First-principles data

With HISS, we obtain for an O dangling bond (one Al back-bond) near the a-Al$_2$O$_3$/1L-MoS$_2$ interface (a-Al$_2$O$_3$ side of interface 2, d = 0.3 Å) (remark: one site in one model; a nearby site is lower; a lower state of another sort isn't counted; includes a wider rearrangement of the stack; not converged with the cell's size; the same calculation in HSE06 missed its lab check) a (+1/-1) charge transition level above the VBM of monolayer MoS$_2$ of 1.67 eV.
With HISS, we obtain for an S vacancy with added 2 F near the interface of amorphous SiO2 on monolayer MoS2 (1.5 Å into the monolayer MoS2 from interface 1) (remark: one site in one model; one charge is only metastable; the defect moves or rebonds away from this site; includes a wider rearrangement of the stack; the same calculation in HSE06 missed its lab check) a (-1/-2) charge transition level above the VBM of monolayer MoS$_2$ of 2.26 eV.
With TASK, we obtain for a near-interface hydrogen interstitial in a-HfO$_2$/ML-MoS$_2$ (0.3 Å into the monolayer MoS2 from interface 1, bonded to 1 O at charge +1, bonded to 1 Hf at charge -1) (remark: one site in one model; one charge is only metastable; the same calculation in HSE06 missed its lab check) a (+1/0) charge transition level above the VBM of monolayer MoS$_2$ of 3.90 eV.
With HISS, we obtain for an S vacancy near the interface of h-BN on monolayer MoS2 (1.5 Å into the monolayer MoS2 from interface 2, at a site bonded to 3 Mo) (remark: one site in one model; includes a wider rearrangement of the stack; not converged with the cell's size; the same calculation in HSE06 missed its lab check) a (+1/0) charge transition level above the VBM of monolayer MoS$_2$ of 0.11 eV.